Simulation summary

[r2SCAN] SrAgBi₂O₆ [Cmmm]: volume = 16 Å^3/atom